{"formula": "3C-SiC", "sg": "F-43m", "case": "Ba on Si's site, charge +2, 4 unpaired electrons, no free-carrier scattering, 1e20 defects/cm³", "xc": "HSE06 (partly with r²SCAN force constants) + T-matrix and Boltzmann transport", "remark": "the same calculation in r2SCAN missed its lab check on dopants that give free carriers; the defect's scattering is probably a little low; leaves out scattering by the defect's spin or reorientation; may not be converged in the phonon mesh", "lattice thermal conductivity at 300 K (free paths limited by boundaries to 20 nm) [W/(m K)]": 30.0, "lattice thermal conductivity at 300 K (free paths limited by boundaries to 100 nm) [W/(m K)]": 65.2, "lattice thermal conductivity at 300 K (free paths limited by boundaries to 1000 nm) [W/(m K)]": 102}